Formula & Symmetry & Case & Theory & Result \\
\hline
calcium pyrotantalate & Cmc21 & (110) facet, CaO termination above O & r²SCAN & surface relaxation Δz of the outer Ca atoms (relative to the slab center, outward positive) 0.01 Å; surface relaxation Δz of the outer O atoms (relative to the slab center, outward positive) 0.01 Å \\
α-Ti2Se & - & (100) facet, Se termination above TiSe & r²SCAN & surface relaxation Δz of the outer Se atoms (relative to the slab center, outward positive) -0.11 Å \\
AgHfF5 & Immm & (001) surface, ending in F over AgHfF3 & r²SCAN & surface relaxation Δz of the outer F atoms (relative to the slab center, outward positive) -0.01 Å \\
La5 P4 Se1 & Immm & (011) facet, half a layer of Se termination above La & r²SCAN+rVV10 & surface relaxation Δz of the outer Se atoms (relative to the slab center, outward positive) 0.06 Å \\
Bi2GaO5 & C2/c & (20-1) surface, ending in O over O and Bi & r²SCAN & surface relaxation Δz of the outer O atoms (relative to the slab center, outward positive) -0.11 Å \\
α-silver antimony sulfide & C2/c & (101) facet, half a layer of Ag termination above S & r²SCAN & surface relaxation Δz of the outer Ag atoms (relative to the slab center, outward positive) -0.99 Å \\
Cs6 Ga1 Sb3 & P21/m & (10-1) facet, Cs termination above Cs and Ga & r²SCAN+rVV10 & surface relaxation Δz of the outer Cs atoms (relative to the slab center, outward positive) 0.06 Å \\
DyAl3 & R-3m & (0001) surface, ending in Dy over 3 Al & r²SCAN & surface relaxation Δz of the outer Dy atoms (relative to the slab center, outward positive) 0.01 Å \\
Fe1 Ge1 Ta1 & Pnma & (100) facet, Ta termination above Fe & r²SCAN & surface relaxation Δz of the outer Ta atoms (relative to the slab center, outward positive) -0.47 Å \\
Si1 Te1 Th1 & I4/mmm & (001) facet, Te termination above Th & r²SCAN+rVV10 & surface relaxation Δz of the outer Te atoms (relative to the slab center, outward positive) 0.12 Å \\
Ca2 Sn1 Sr1 Te4 & P2/m & (001) facet, half a layer of SrSn termination above 2 Te & r²SCAN+rVV10 & surface relaxation Δz of the outer Sn atoms (relative to the slab center, outward positive) -0.51 Å; surface relaxation Δz of the outer Sr atoms (relative to the slab center, outward positive) -0.35 Å \\
Cu3 P1 S2 Se2 & Pmn21 & (100) facet, half a layer of Cu termination above S & r²SCAN & surface relaxation Δz of the outer Cu atoms (relative to the slab center, outward positive) -1.98 Å \\
Ba3 Ga4 O9 & P-1 & (001) facet, Ga termination above 3 O, Ba and BaGaO & r²SCAN & surface relaxation Δz of the outer Ga atoms (relative to the slab center, outward positive) -0.36 Å \\
lithium metaarsenate & C2/c & (110) facet, O termination above Li & r²SCAN & surface relaxation Δz of the outer O atoms (relative to the slab center, outward positive) 0.00 Å \\
BaSrMnSe3 & Pnma & (100) surface, ending in Ba over Se & r²SCAN+rVV10 & surface relaxation Δz of the outer Ba atoms (relative to the slab center, outward positive) -0.36 Å \\
spinel Y2CdS4 & - & (111) facet, half a layer of Y termination above Cd & r²SCAN+rVV10 & surface relaxation Δz of the outer Y atoms (relative to the slab center, outward positive) -0.31 Å \\